Cd₂ZnS₃ (#119), +1.5% equibiaxial strain in (001); AM05; volume 24 Å³ per atom